Calculated properties

Task: estimate the r2SCAN result for Ba2ScAgO4 (space group #123) (remark: without LO-TO splitting).
Answer: highest phonon wavenumber at q = 0 (without LO–TO splitting) 609 cm-1

Q: What does HSE06 give for Hg2Al (space group #11) (constrained to the Ag2Al lattice) (remark: without LO-TO splitting)?
A: The highest phonon wavenumber at q = 0 (without LO–TO splitting) is 365 cm-1.

Q: What does vdW-DF-cx give for rocksalt cadmium selenide (remark: without LO-TO splitting)?
A: The highest phonon wavenumber at q = 0 (without LO–TO splitting) is 104 cm-1.
In experiments on CdSe (wurtzite, P63mc), the zone-centre TO phonon is 166 cm⁻¹ (A1 (E parallel to c)).

Q: What does r2SCAN give for Y2Ni4SnSi3 (space group #38) (remark: without LO-TO splitting)?
A: The highest phonon wavenumber at q = 0 (without LO–TO splitting) is 396 cm-1.

Task: estimate the rev-vdW-DF2 result for AsSBr (space group P63mc) (remark: without LO-TO splitting).
Answer: highest phonon wavenumber at q = 0 (without LO–TO splitting) 320 cm-1

Q: What does LDA give for ZrTiTe4 (space group #10) ((100)-plane biaxial strain: -1.2%) (remark: without LO-TO splitting)?
A: The highest phonon wavenumber at q = 0 (without LO–TO splitting) is 259 cm-1.

Task: estimate the PBEsol result for Ta3WCo2 (space group #42) (+1.5% (001) biaxial strain, out-of-plane dimension fixed) (remark: without LO-TO splitting).
Answer: highest phonon wavenumber at q = 0 (without LO–TO splitting) 332 cm-1

Q: What does r2SCAN give for hafnium titanate (space group #113) (remark: without LO-TO splitting)?
A: The highest phonon wavenumber at q = 0 (without LO–TO splitting) is 809 cm-1.

Task: estimate the PET-MAD-S 1.6 (machine-learned potential) result for TaRuCu (space group #107) (remark: without LO-TO splitting).
Answer: highest phonon wavenumber at q = 0 (without LO–TO splitting) 225 cm-1

Task: estimate the HSE03 result for Rh2In3 (space group #164) (remark: without LO-TO splitting).
Answer: highest phonon wavenumber at q = 0 (without LO–TO splitting) 194 cm-1

Task: estimate the PBEsol result for ZrAuPdAl (space group #216) (remark: without LO-TO splitting).
Answer: highest phonon wavenumber at q = 0 (without LO–TO splitting) 223 cm-1

Q: What does PBEsol give for RbSrCaO6I (space group #146) (at 5 gigapascals) (remark: without LO-TO splitting)?
A: The highest phonon wavenumber at q = 0 (without LO–TO splitting) is 733 cm-1.